First-principles data

* TiPdSi (space group P-6m2): hybrid DFT (HSE06) elastic stiffness constant C33 269.7 GPa, elastic stiffness constant C44 71.60 GPa, highest Γ-point phonon frequency of the simulation cell 356.7 cm⁻¹, Poisson's ratio (Hill) 0.314, longitudinal sound speed in the polycrystalline material 6.352 km/s, transverse acoustic velocity vT in polycrystalline form 3.306 km/s
* IrRhZnAl (space group F-43m), -2.4% biaxial strain in the (110) plane, other dimensions held: OFR2 mean density of states in a window of roughly ±0.2 eV centred on EF 0.236 states/eV per atom, ⟨vF⟩ 9.444 10⁵ m/s, E(ε) − E(0) 29.14 meV per atom, average in-plane stress (tensile positive) -14.95 GPa
* As1 Li1 Ru1 Ti1 (space group F-43m): DFT-PBEsol frequency of the lowest Γ-point optical mode (negative values denote imaginary frequencies) 203.3 cm⁻¹, mean electronic dielectric constant ε∞ 20.63, zero-frequency electronic refractive index (directional average) 4.542, optical birefringence (extraordinary minus ordinary) 0.000
* Al1 Co1 Ir1 Ti1 (space group F-43m), pressure: 16 GPa: SevenNet-l3i5 (machine-learned potential) frequency of the lowest Γ-point optical mode (negative values denote imaginary frequencies) 144.7 cm⁻¹
* Fe1 Ir1 Ni1 (space group I4mm): DFT-PBEsol (remark: without LO-TO splitting) highest phonon wavenumber at q = 0 (without LO–TO splitting) 285 cm⁻¹
* Ta1 W4 (space group R-3m), biaxially strained by +2% in the (11-20) plane: hybrid DFT (HSE06) mean atomic volume 16.5 Å3/atom
* Al2 N4 Sc1 Y1 (space group R3m), biaxially strained by -1.6% in the (10-10) plane: SevenNet-0 (machine-learned potential) E(ε) − E(0) 3.903 meV per atom, average in-plane stress (tensile positive) -3.973 GPa
* TlSe-type KInS2 (space group I4/mcm): PET-OMAD-S (machine-learned potential) E_f -0.94 eV per atom